| Formula | System | Functional | Remark | Result |
|---|---|---|---|---|
| HI* dissociation into H* and I* on C<sub>2</sub>H<sub>5</sub>-covered Ru(0001) (C<sub>2</sub>H<sub>5</sub> coverage 5.9 nm⁻²) | A = 1.02 nm² | harmonic transition-state theory on optB88-vdW//rev-vdW-DF2 | the same calculation in rev-vdW-DF2 missed its lab check on clean surfaces' barriers; the barrier may be too low, as DFT didn't follow the whole path | lg(k<sub>fwd</sub>/s⁻¹) at 200 °C 11.4; lg(k<sub>fwd</sub>/s⁻¹) at 300 °C 11.5; lg(k<sub>fwd</sub>/s⁻¹) at 400 °C 11.5; base-10 logarithm of the per-site reverse rate constant in s⁻¹ at 300 °C and unit coverages -4.6; log10 of the reactive sticking coefficient at 300 °C, neglecting site blocking by the layer -0.8 |
| N<sub>2</sub>H<sub>4</sub>* → NH<sub>2</sub>NH* + H* on acac-precovered Rh(211) (1.7 acac/nm²) | 1.78 nm² cell, acac: acetylacetonate | harmonic transition-state theory on optB88-vdW//rev-vdW-DF2 | the same calculation in rev-vdW-DF2 missed its lab check on clean surfaces' barriers | lg(k<sub>fwd</sub>/s⁻¹) at 200 °C 6.5; lg(k<sub>fwd</sub>/s⁻¹) at 300 °C 7.7; lg(k<sub>fwd</sub>/s⁻¹) at 400 °C 8.6; base-10 logarithm of the per-site reverse rate constant in s⁻¹ at 300 °C and unit coverages 5.5 |
| the reaction CH2CH* → C2H2* + H* on Ir(100) | - | harmonic transition-state theory on RPBE//rev-vdW-DF2 | - | lg(k<sub>fwd</sub>/s⁻¹) at 200 °C 10.6; lg(k<sub>fwd</sub>/s⁻¹) at 300 °C 11.1; lg(k<sub>fwd</sub>/s⁻¹) at 400 °C 11.4; base-10 logarithm of the per-site reverse rate constant in s⁻¹ at 300 °C and unit coverages 4.3 |
| the reaction Ti(CH3)2Cp2* + H* → Ti(CH3)2(Cp)* + CpH* on Si-terminated C54-TiSi2(111) precovered with 13.2 H per nm² | 1.82 nm² cell | harmonic transition-state theory on optB88-vdW//rev-vdW-DF2 | the same calculation in rev-vdW-DF2 missed its lab check on clean surfaces' barriers; the surface itself rearranges; the layer rearranges into a lower form than its reference; the layer has a lower arrangement that the search missed; the search may have missed a lower arrangement of the layer; may include a further rebuilding of the surface; only an estimate, as no saddle converged; may be too fast, as any rise to the separated fragments isn't counted | log10 of the site-normalized forward rate constant in s⁻¹ at unit coverages, 200 °C -4.5; log10 of the site-normalized forward rate constant in s⁻¹ at unit coverages, 300 °C -1.3; log10 of the site-normalized forward rate constant in s⁻¹ at unit coverages, 400 °C 0.9 |
| the reaction Si3H8* → SiH3SiH2SiH2* + H* on Si-terminated tetragonal WSi2(112) precovered with 14.5 F per nm² | 1.24 nm² cell | harmonic transition-state theory on optB88-vdW//rev-vdW-DF2 | the same calculation in rev-vdW-DF2 missed its lab check on clean surfaces' barriers; the surface itself rearranges; the layer rearranges into a lower form than its reference; the layer has a lower arrangement that the search missed; counts from the reactant's rearranged layer; the top may be too high, as its layer is in a higher form than the reactant's; may include a further rebuilding of the surface | lg(k<sub>fwd</sub>/s⁻¹) at 200 °C -6.0; lg(k<sub>fwd</sub>/s⁻¹) at 300 °C -2.8; lg(k<sub>fwd</sub>/s⁻¹) at 400 °C -0.6 |
| elementary step SiHN(CH<sub>3</sub>)<sub>2</sub>* → N(CH<sub>3</sub>)<sub>2</sub>* + SiH* over Mo/Si-terminated MoSi<sub>2</sub>(110) (tetragonal phase) | - | harmonic transition-state theory on optB88-vdW//rev-vdW-DF2 | the same calculation in rev-vdW-DF2 missed its lab check on barriers | lg(k<sub>fwd</sub>/s⁻¹) at 200 °C 7.1; lg(k<sub>fwd</sub>/s⁻¹) at 300 °C 8.3; lg(k<sub>fwd</sub>/s⁻¹) at 400 °C 9.1; base-10 logarithm of the per-site reverse rate constant in s⁻¹ at 300 °C and unit coverages 7.2 |
| the reaction Al(CH3)2Cl* → Al(CH3)2* + Cl* on Al-terminated Al3Ta(110) precovered with 5.7 I per nm² | 1.4 nm² cell | harmonic transition-state theory on optB88-vdW//rev-vdW-DF2 | the same calculation in rev-vdW-DF2 missed its lab check on clean surfaces' barriers; the layer rearranges into a higher form than its reference, and a lower one may exist; may be too fast, as any rise to the separated fragments isn't counted | lg(k<sub>fwd</sub>/s⁻¹) at 200 °C 5.3; lg(k<sub>fwd</sub>/s⁻¹) at 300 °C 6.5; lg(k<sub>fwd</sub>/s⁻¹) at 400 °C 7.3 |
| HCHO* → HCO* + H* step on the (101) face of Al/Cu-terminated θ-CuAl<sub>2</sub> | - | harmonic transition-state theory on r2SCAN+rVV10//rev-vdW-DF2 | the same calculation in rev-vdW-DF2 missed its lab check on barriers | lg(k<sub>fwd</sub>/s⁻¹) at 200 °C 2.5; lg(k<sub>fwd</sub>/s⁻¹) at 300 °C 4.4; lg(k<sub>fwd</sub>/s⁻¹) at 400 °C 5.7; log10 γ at 300 °C, γ = reaction probability per gas-surface collision 0.0 |
| reaction Ru(CH<sub>3</sub>)Cl(CO)<sub>3</sub>* + H* → RuCl(CO)<sub>3</sub>* + CH<sub>4</sub>* on the Al/Ru-terminated RuAl(110) surface | - | harmonic transition-state theory on r2SCAN+rVV10//rev-vdW-DF2 | the same calculation in rev-vdW-DF2 missed its lab check on barriers; a much lower path may exist; the slab's lower magnetic state isn't used | log10 of the site-normalized forward rate constant in s⁻¹ at unit coverages, 200 °C -7.2; log10 of the site-normalized forward rate constant in s⁻¹ at unit coverages, 300 °C -3.4; log10 of the site-normalized forward rate constant in s⁻¹ at unit coverages, 400 °C -0.8; base-10 logarithm of the per-site reverse rate constant in s⁻¹ at 300 °C and unit coverages -3.2 |
| H loss from adsorbed BH<sub>3</sub> to give BH<sub>2</sub>* and H* on Mo(110) after preadsorption of 2.3 C5H5 per nm² | A = 1.75 nm² | harmonic transition-state theory on optB88-vdW//rev-vdW-DF2 | the same calculation in rev-vdW-DF2 missed its lab check on clean surfaces' barriers; the barrier may be too high, as the path starts above the reactants' lowest state | lg(k<sub>fwd</sub>/s⁻¹) at 200 °C 8.2; lg(k<sub>fwd</sub>/s⁻¹) at 300 °C 9.1; lg(k<sub>fwd</sub>/s⁻¹) at 400 °C 9.8; base-10 logarithm of the per-site reverse rate constant in s⁻¹ at 300 °C and unit coverages 7.7 |
| fragmentation of surface-bound Co(CO)<sub>3</sub>(NO) into surface-bound Co(CO)<sub>3</sub> and NO on CoSi(100) with Co/Si termination and a pre-existing Si adlayer of 13.7 atoms nm⁻² | A = 1.17 nm² | harmonic transition-state theory on r2SCAN+rVV10//rev-vdW-DF2 | the same calculation in rev-vdW-DF2 missed its lab check on clean surfaces' barriers; an adsorbed state may be short-lived; the surface itself rearranges; the slab's lower magnetic state isn't used; may be too fast, as any rise to the separated fragments isn't counted | lg(k<sub>fwd</sub>/s⁻¹) at 200 °C 7.8; lg(k<sub>fwd</sub>/s⁻¹) at 300 °C 8.7; lg(k<sub>fwd</sub>/s⁻¹) at 400 °C 9.3 |
| reaction Al(iPr-amd)I* → Al(iPr-amd)* + I* on Al-terminated NiAl(100) | iPr-amd: N,N'-diisopropylacetamidinate | harmonic transition-state theory on optB88-vdW//rev-vdW-DF2 | the same calculation in rev-vdW-DF2 missed its lab check on barriers; the barrier may be far too high, as the top wasn't joined to the reactant; no saddle, as the path falls straight to the products | lg(k<sub>fwd</sub>/s⁻¹) at 200 °C 8.6; lg(k<sub>fwd</sub>/s⁻¹) at 300 °C 9.3; lg(k<sub>fwd</sub>/s⁻¹) at 400 °C 9.8; base-10 logarithm of the per-site reverse rate constant in s⁻¹ at 300 °C and unit coverages 7.6 |